Simulation summary

* zinc-blende BeSe (F-43m): N12 computed Eg 2.72 eV; vs expt.: band gap 4.3 eV (adamantine, 300 K)
* Sc4Zn3AgSn4 (Imm2): PBEsol min. optical phonon freq. at Γ (imag. as negative) -62.63 1/cm
* Lu2AlSn3O6 (C2/m): PBEsol formation enthalpy -2.34 eV/atom
* Sr2Zn (I4/mmm): LDA formation enthalpy -0.12 eV/atom
* Cs2H2FCl3 (Fmm2), +2.4% uniaxial strain along [100], other dimensions held: PBEsol elastic strain energy 0.906 meV per atom, tension-positive uniaxial stress 0.439 GPa
* Al3PAsSb (Cm, No. 8), pressure: 0.5 GPa: PBEsol volume 23.8 Å³ per atom
* eta-Sn4Au (Ccce, No. 68), under biaxial strain of -0.8% in the (001) plane: PBEsol density of states within about 0.2 eV of the Fermi energy 0.441 states/eV per atom, elastic strain energy 0.996 meV per atom, mean biaxial stress (tension positive) -0.868 GPa
* Cu4AgTi (F-43m, No. 216), shear strain of +1.5% between the [001] and [110] directions: PBEsol computed Eg 0.00 eV
* AsSeCl (R3m, No. 160): PET-OMAD-S+D3(BJ) (machine-learned potential) stiffness matrix element C44 11.78 GPa, Poisson's ratio (Voigt–Reuss–Hill average) 0.277
* NOCl (nitrogen oxychloride) (P21/c, No. 14), pressure: 6 GPa: PET-MAD-S 1.6+D3(BJ) (machine-learned potential) (remark: without LO-TO splitting) highest optical phonon frequency at Γ 2041 1/cm
* AlPSiS (P3m1, No. 156): rev-vdW-DF2 (remark: without LO-TO splitting) highest optical phonon frequency at Γ 518 1/cm
* SnBePbTe3 (Imm2, No. 44): HSE06 computed Eg 0.00 eV